rev-vdW-DF2 gives the reaction Rh(acac)(cod)* → Rh(acac)* + cod* on Rh(211) precovered with 7.9 NH per nm² (1.78 nm² cell, acac: acetylacetonate, cod: 1,5-cyclooctadiene) (remark: this method missed its lab check on clean surfaces' barriers; the surface itself rearranges; the path may rise further; only an estimate, as no saddle converged) a barrier height from the adsorbed reactant to the transition state of 1.72 eV and a saddle-point energy with respect to the gaseous reactant of 0.38 eV.
HSE06 on r²SCAN geometries predicts that an H atom (of a hydroxyl; nearest O at 1.001 and 1.63 Å; its O has Ga at 1.86 Å (which has 4 O), Ga at 1.89 Å (4 O)) at an O vacancy holding two H (charge +2; as one H on metal and a hydroxyl; the missing O was bonded to 3 Ga; nearest metals Ga at 1.6 Å, Ga at 2.6 Å, Ga at 3.0 Å, Ga at 3.3 Å and Ga at 3.3 Å) in amorphous Ga-Zn mixed oxide with a molar Ga-to-Zn ratio of 5:1 (remark: such values missed their lab check, which had only other elements; a learned potential made the glass) has a ²H NMR quadrupolar coupling parameter C_Q of 0.194 MHz and a quadrupolar asymmetry parameter η_Q of 0.06.